With transition-state theory on HSE06-D3(BJ)//r2SCAN+rVV10 (no better than guessing on published processes), we obtain for the initial uptake of tetrakis(dimethylamido)hafnium with no inhibitor on 2×1 reconstruction of Ge(100) saturated with one H per dimer atom, compared against amorphous HfO2 carrying 6.7 OH per nm² (precursor at 10 Pa) (remark: r2SCAN+rVV10 missed its lab check on sticking probabilities; first steps on ideal surfaces, not a film's selectivity; one patch of a glass that a learned potential made; this approach missed its lab check on selectivity) a log10 uptake rate ratio (H-terminated Ge/HfO2) at 150 °C of -1.3, a log10 uptake rate ratio (H-terminated Ge/HfO2) at 250 °C of -2.3 and a log10 uptake rate ratio (H-terminated Ge/HfO2) at 350 °C of -2.9.